DFT results

* YFe4Si (Cmmm): DFT-r2SCAN (remark: metallic, and in good metals electrons carry most of the heat) B/G 1.60, compressional wave velocity 6.03 km s⁻¹, transverse wave speed c_T 3.52 km s⁻¹, v_m 3.91 km s⁻¹, Debye temperature (Θ_D) 476 K, minimum phonon thermal conductivity 1.2 W/m-K
* Ta6NbMo2 (C2/m): DFT-r2SCAN (remark: metallic, and in good metals electrons carry most of the heat) B/G 3.21, compressional wave velocity 4.55 km s⁻¹, transverse wave speed c_T 2.13 km s⁻¹, v_m 2.40 km s⁻¹, Debye temperature (Θ_D) 276 K, minimum phonon thermal conductivity 0.73 W/m-K